{"formula": "hydrogen in-diffusion at Ru(10-10)", "case": "most weakly bound H of a 14.4 atoms/nm² adlayer (10 per cell), others left on the surface, from its most stable surface site to the most stable site up to 2.15 Å deep, no tunneling", "xc": "r2SCAN+rVV10 + harmonic transition-state theory on rescaled rev-vdW-DF2 geometries and vibrations", "remark": "not checked against measurements; the saddle leads to a state with another adatom moved", "decadic logarithm of the 200 °C rate coefficient in s⁻¹": -0.5, "decadic logarithm of the 300 °C rate coefficient in s⁻¹": 1.9, "decadic logarithm of the 400 °C rate coefficient in s⁻¹": 3.5}
{"formula": "uncovered (111) face of aluminum", "case": "O atom (bonded to N, and to Al of the surface) of intact adsorbed N2O, coverage 0.91 × 10¹⁴ cm⁻²", "xc": "r2SCAN ΔSCF on r2SCAN+rVV10 geometries", "remark": "its lab check passed, but had no case like this; at best metastable, as a reacted form is lower", "O 1s core-level binding energy relative to EF (calibrated against one experimental peak) [eV]": 531.09}